When Ga7N2P5 [#119] is calculated with DFT-r2SCAN, the unit-cell edge length a is 3.682 Å, the lattice parameter c is 35.92 Å, the ρ is 4.575 g cm⁻³ and the mean nearest-neighbour (NN) spacing is 2.216 Å.